r2SCAN run on In-Ga-Zn oxide (amorphous, 5:1:6 metal atomic ratio), O atom (bonded to 2 In and 2 Zn; 3.07 Å from the defect) at an O vacancy holding two H (charge 0; as two H on metals; the missing O was bonded to 4 Zn; nearest metals Zn at 1.9 Å, Zn at 1.9 Å, Zn at 1.9 Å, Zn at 2.2 Å and Ga at 3.5 Å) (remark: not checked against measurements; a learned potential made the glass; with the core hole its sign may differ) finished: initial-state contribution to the O 1s binding energy shift from the average over O atoms in the defect-free film = 0.07 eV, O 1s binding energy shift in the initial-state approximation, relative to the same atom without the defect = -0.07 eV
transition-state theory on r2SCAN+rVV10 run on non-crystalline GeSe, reaction Ge-Se + HF → Ge-F + H-Se of one molecule with one Ge-Se bond, at one 2.55 Å bond picked for a low transition state, with the attacked Ge bonded to 2 Se, and the leaving Se to 2 Ge at an angle of 107° to the bond (remark: not checked against measurements; a learned potential made the glass; the attacked bond doesn't fully break; no tunnelling or back reaction) finished: log10 of the pre-exponential factor in s⁻¹ at 25 °C, including the zero-point contribution = 14.4, log10 of the rate constant in s⁻¹ from the pre-reaction complex at 400 °C = 8.6, log10 of the number of reactions per bond per second at 400 °C when equilibrated with the gas at 1 bar = 4.4, log10 of the pre-exponential factor in s⁻¹ at 400 °C, including the zero-point contribution = 13.4, log10 of the rate constant in s⁻¹ from the pre-reaction complex at 900 °C = 10.4, log10 of the number of reactions per bond per second at 900 °C when equilibrated with the gas at 1 bar = 5.2
HSE06 run on cubic Y₂O₃ [Ia3̄, No. 206], Oᵢ–Ge_Y complex, charge +2, spin 1/2, on the Y site with 6 O at a mean 2.28 Å, about C1 symmetry, nucleus: Ge with 5 O at 1.80 to 1.97 Å, part of the defect, 3.09 Å from the atom with the most spin (remark: the isotropic part lacks core polarization) finished: isotropic hyperfine coupling A_iso of the ⁷³Ge nucleus = 1.17 MHz, ⁷³Ge anisotropic hf coupling A_aniso (A∥ = A_iso + 2A_aniso) = -0.06 MHz
PBEsol on r2SCAN geometries run on cubic RuTi [Pm3̄m, No. 221], Ag_Ru center (remark: not checked against measurements) finished: Ag impurity formation energy, referenced to bulk Ag and bulk Ru = 2.34 eV
PBEsol ΔSCF on r2SCAN+rVV10 geometries run on hydroxylated m-HfO₂(001) slab with 7.6 bridge-bonded OH per nm² of surface, N atom (in C8H24N4Ta; bonded to 2 C and Ta; one of 2 alike) of the adsorbed product of the step O-H* + Ta(NMe2)5 → O-Ta(NMe2)4* + HNMe2, coverage 0.95 per nm² (remark: its lab check passed, but had no case like this; the product may have lower forms) finished: binding energy Eb of the nitrogen 1s level with respect to the vacuum level of the surface without adsorbates (calibrated to one measured line) = 402.98 eV
LDA run on bilayer of BiTeBr (Br-Bi-Te from the bottom) on BiTeBr (Te-Bi-Br from the bottom) sliding from AbC AcB to AbC BaC stacking, sites lettered from the bottom, anions in capitals (remark: not checked against measurements) finished: shear domain wall energy γDW from the Frenkel-Kontorova model = 0.493 eV/nm, tensile domain wall energy γDW from the Frenkel-Kontorova model = 0.816 eV/nm, width of a tensile domain wall in the Frenkel–Kontorova model = 4.74 nm
rev-vdW-DF2 run on substitutional Ir at the Al site 2.1 Å below the Al/Co-terminated CoAl(110) surface (remark: magnetic, but relaxed without spin) finished: signed vertical distance of Ir above the clean slab's top atoms = -2.03 Å, off-centre displacement of the iridium atom = 0.09 Å, minimum Ir–Co interatomic distance = 2.43 Å, minimum Ir–Al interatomic distance = 2.82 Å, AIM atomic charge q_Ir = -1.09 e, maximum host-atom displacement = 0.12 Å
r2SCAN + harmonic transition-state theory run on tetragonal Ti₂N [P4₂/mnm, No. 136], Clᵢ migration, at rest Cl takes a site of N and pushes that atom out, in the fastest direction, along [001], under 1 bar of Cl2, as if the solution stayed dilute and no compound formed (remark: not checked against measurements; the lowest interstitial has a host atom off its site, which may take a high barrier to reach; in the undisturbed crystal it would dissolve less, bind to vacancies more strongly and perhaps move faster; one saddle of the network is mostly a move of host atoms, with an assumed prefactor; reaching this path from the most stable site may cost more) finished: log10 P (permeability in atoms/m/s, T = 100 °C) = -8.3, log10 P (permeability in atoms/m/s, T = 400 °C) = 3.0, log10 P (permeability in atoms/m/s, T = 800 °C) = 8.3
PBEsol run on cubic Cu [Fm3̄m, No. 225], arsenic atoms randomly occupying copper lattice sites, 12.0 per 100 lattice sites finished: mass per unit volume = 9.02 g/cm³, volume change relative to the perfect crystal with the same number of lattice sites (uncertainty at least 0.5 percentage points) = 6.1 %
LAK on r2SCAN geometries run on amorphous In-Ga-Zn oxide (In:Ga:Zn = 1:3:6), Zn atom (bonded to 4 O; 3.61 Å from the defect) at interstitial H (charge -1; as H on metal; nearest metals Zn at 1.6 Å, In at 2.2 Å, Zn at 2.6 Å, Ga at 2.7 Å and Ga at 3.1 Å) (remark: such values missed their lab check; a learned potential made the glass; usually not the lowest form at this charge; includes a lasting rearrangement of the glass) finished: ⁶⁷Zn quadrupolar coupling constant C_Q = 21.8 MHz
r2SCAN+rVV10 run on a free-standing (10-10) film of 6 cation layers cut from wurtzite (P63mc) ZnO, 2×1 cell, bare, doped with 1 Be for Zn per 34 Å² cell, dopants in the middle layers (remark: not checked against measurements) finished: average effective coordination number of Be = 4.0, average Be bond length = 1.694 Å, average Bader charge on the beryllium atoms = 1.75 e, average change in bond vectors far from the dopants = 0.03 Å
LAK with a full core hole on r2SCAN geometries run on amorphous Ga-Zn oxide (Ga:Zn = 5:1), O atom (of a hydroxyl; neighbours Ga at 1.90 Å (which has 4 O), Ga at 2.04 Å (5 O); H at 0.982 Å; 0.98 Å from the defect) at interstitial H (charge +1; as a hydroxyl; nearest metals Ga at 2.3 Å, Ga at 2.4 Å, Ga at 2.6 Å, Zn at 2.6 Å and Ga at 3.1 Å), 1 eV broadening, energy scale calibrated to ZnO's measured peak (remark: not checked against measurements; a learned potential made the glass) finished: X-ray absorption cross section at the single peak of the oxygen K edge = 1.71 Mb